Calculated properties

formula	system	functional	remark	result
otherwise H-covered Si(001)-2×1	reaction CH3* + H* → CH4(g) (recombinative desorption) at facing atoms of two dimer rows (Si-CH3 and Si-H), 2.36 nm² cell	r²SCAN+rVV10	its k-points omit Γ, so the gap may be too wide	calculated band gap of the thin slab before the reaction step (surface states included) 1.97 eV; calculated thin-slab band gap including surface states at the transition state 1.11 eV; calculated thin-slab band gap with surface states for the product surface after any gaseous product has desorbed 1.22 eV
β-Si3N4(0001) with NH2 at 6.0 × 10¹⁴ cm⁻² and NH at 6.0 × 10¹⁴ cm⁻²	reaction N-H* + Y(MeCp)3 → N-Y(MeCp)2* + MeCpH (first ligand exchange), computational cell spanning 1.50 nm^2	HSE06-D3(BJ)//r²SCAN+rVV10	-	calculated band gap of the thin slab before the reaction step (surface states included) 4.14 eV; highest occupied orbital energy E_HOMO of the unreacted slab (vacuum level at zero) -4.87 eV; slab ε_LUMO referenced to the vacuum level (before reaction) -0.73 eV; calculated thin-slab band gap including surface states at the transition state 3.34 eV; calculated thin-slab band gap with surface states for the product surface after any gaseous product has desorbed 3.48 eV; E_HOMO (slab, vs. vacuum, after reaction, any gas product removed) -4.86 eV
H-terminated Ge(100)-(2×1) (one H per dimer atom)	etch step (*Ge)2(*GeH)Ge• + CF3I(g) → (*Ge)2(*GeH)GeI + CF3(g) (the dangling bond taking I from CF3I), lateral cell size: 1.28 nm²	HSE06-D3(BJ)//r²SCAN+rVV10	its k-points omit Γ, so the gap may be too wide	calculated initial thin-slab band gap including surface states 1.08 eV; slab valence band maximum (VBM) including surface states, relative to vacuum, before reaction -5.12 eV; position of the slab's lowest empty level prior to reaction, with the vacuum level set to zero -4.04 eV; calculated E_LUMO − E_HOMO of the reacted thin slab (surface states counted, any gas product removed) 1.75 eV; highest occupied eigenvalue of the reacted slab, referenced to the vacuum level, with no gas-phase products present -5.39 eV; E_LUMO of the reacted slab (E_vac = 0, any gas product removed) -3.64 eV
OH-terminated α-cristobalite SiO2(101) with 4.9 OH nm⁻² as single silanols	reaction Ta-O-H* + LaCp3 → Ta-O-La(C5H5)2* + CpH (next cycle's ligand exchange; following O-H* + TaCl5 → O-TaCl4* + HCl and then O-TaCl4* + H2O → O-TaCl3(OH)* + HCl and then O-TaCl3(OH)* + H2O → O-TaCl2(OH)2* + HCl and then O-TaCl2(OH)2* + H2O → O-TaCl(OH)3* + HCl and then O-TaCl(OH)3* + H2O → O-Ta(OH)4* + HCl; the grafted Ta is bonded to one O and one OH of the surface), computational cell spanning 1.63 nm^2	HSE06-D3(BJ)//r²SCAN+rVV10	-	calculated band gap of the thin slab before the reaction step (surface states included) 6.96 eV; highest occupied orbital energy E_HOMO of the unreacted slab (vacuum level at zero) -8.42 eV; slab ε_LUMO referenced to the vacuum level (before reaction) -1.46 eV; calculated thin-slab band gap with surface states for the product surface after any gaseous product has desorbed 4.72 eV; E_HOMO (slab, vs. vacuum, after reaction, any gas product removed) -6.14 eV; post-reaction slab LUMO (vs. vacuum, any volatile product removed) -1.42 eV